| Crystal | Symmetry | Theory | Result |
|---|---|---|---|
| NaFeP₂O₇-II | - | r2SCAN+U | hole mass (along c) 2.1 m_e; hole mass (along b) 9.9 m_e; hole mass (normal to the bc plane) 38 m_e |
| Pb₂UO₂(TeO₃)₃ | P2₁/c | r2SCAN meta-GGA | hole mass (along b) 4.6 m_e; hole mass (at 14° from c) 12 m_e; hole mass (at 14° from the normal to the bc plane) 14 m_e |
| Tl3YPu2Se6 | C2/m | r2SCAN+rVV10 | hole mass (along b) 19 m_e; hole mass (at 5° from the normal to the bc plane) 19 m_e |
| CuNiFe2Cr8S16 | R3m | r2SCAN meta-GGA | hole mass (in the ab plane) 5.6 m_e |
| SrSc₂Se₄ | P2/m | r2SCAN+rVV10 | hole mass (along a) 0.24 m_e; hole mass (along b) 0.63 m_e; hole mass (normal to the ab plane) 2.8 m_e |
| KBiSn₂Br₈ | P2/m | r2SCAN+rVV10 | hole mass (at 9° from [10−1]) 0.50 m_e; hole mass (along b) 0.67 m_e; hole mass (at 12° from [101]) 0.96 m_e |
| Sr₂CuNSe | P4/mmm | r2SCAN meta-GGA | hole mass (in the ab plane) 1.1 m_e; hole mass (along c) 0.46 m_e |
| KMnVBr6 | C2/c | r2SCAN+U+rVV10 | hole mass (along b) 4.0 m_e; hole mass (at 3° from the normal to the bc plane) 6.8 m_e |